With binary-encounter-Bethe (BEB) theory on G0W0 levels//ωB97X-D3(BJ), we obtain for gaseous BF(OH)2 (name: fluorodihydroxyborane) (remark: this method missed its lab check) a maximum of the total ionization cross section σ_ion(E) for electron collisions of 6.40 Å².
With binary-encounter-Bethe (BEB) theory on G0W0 levels//ωB97X-D3(BJ), we obtain for gaseous InMe2(CH2SiMe3) (name: dimethyl(trimethylsilylmethyl)indium) (remark: this method missed its lab check) a maximum of the total ionization cross section σ_ion(E) for electron collisions of 27.7 Å².
Calculations on gaseous MoBr(CO)4 (name: bromotetracarbonylmolybdenum) with binary-encounter-Bethe (BEB) theory on G0W0 levels//ωB97X-D3(BJ) (remark: not checked against measurements) yield a maximum of the total ionization cross section σ_ion(E) for electron collisions of 21.7 Å² and an electron impact energy at maximum σ_ion of 79 eV.
Calculations on gaseous AlMe2(SiCl3) (name: dimethyl(trichlorosilyl)aluminium) with binary-encounter-Bethe (BEB) theory on Hartree-Fock orbitals with an ωB97M-V threshold (remark: this method missed its lab check) yield a maximum of the total ionization cross section σ_ion(E) for electron collisions of 20.6 Å².
With binary-encounter-Bethe (BEB) theory on Hartree-Fock orbitals with an ωB97M-V threshold, we obtain for gaseous MgH(NiPr2) (name: (diisopropylamido)hydridomagnesium) (remark: this method missed its lab check) a maximum of the total ionization cross section σ_ion(E) for electron collisions of 21.4 Å².
Calculations on gaseous LaH(tBu)2 (name: bis(tert-butyl)hydridolanthanum) with binary-encounter-Bethe (BEB) theory on G0W0 levels//ωB97X-D3(BJ) (remark: not checked against measurements) yield a maximum of the total ionization cross section σ_ion(E) for electron collisions of 32.3 Å² and an electron impact energy at maximum σ_ion of 66 eV.
With binary-encounter-Bethe (BEB) theory on Hartree-Fock orbitals with an ωB97M-V threshold, we obtain for gaseous SnMe3(SiMe3) (name: trimethyl(trimethylsilyl)tin) (remark: this method missed its lab check) a maximum of the total ionization cross section σ_ion(E) for electron collisions of 25.1 Å².
With binary-encounter-Bethe (BEB) theory on G0W0 levels//ωB97X-D3(BJ), we obtain for gaseous AsH2(SMe) (name: (methanethiolato)arsine) (remark: this method missed its lab check) a maximum of the total ionization cross section σ_ion(E) for electron collisions of 12.3 Å².
Calculations on gaseous SiH3(dmae) (name: (2-dimethylaminoethoxy)silane) with binary-encounter-Bethe (BEB) theory on Hartree-Fock orbitals with an ωB97M-V threshold (remark: this method missed its lab check) yield a maximum of the total ionization cross section σ_ion(E) for electron collisions of 17.7 Å².
Calculations on gaseous SiMe(OEt)3 (name: triethoxy(methyl)silane) with binary-encounter-Bethe (BEB) theory on G0W0 levels//ωB97X-D3(BJ) (remark: this method missed its lab check) yield a maximum of the total ionization cross section σ_ion(E) for electron collisions of 28.8 Å².
With binary-encounter-Bethe (BEB) theory on G0W0 levels//ωB97X-D3(BJ), we obtain for gaseous Ir(CO)(PMe3) (name: carbonyl(trimethylphosphine)iridium) (remark: not checked against measurements) a maximum of the total ionization cross section σ_ion(E) for electron collisions of 25.3 Å² and an electron impact energy at maximum σ_ion of 69 eV.
Calculations on gaseous ScCl (name: scandium monochloride) with binary-encounter-Bethe (BEB) theory on G0W0 levels//ωB97X-D3(BJ) (remark: not checked against measurements; a ground state's spin is unsure; spin-contaminated) yield a maximum of the total ionization cross section σ_ion(E) for electron collisions of 8.80 Å² and an electron impact energy at maximum σ_ion of 59 eV.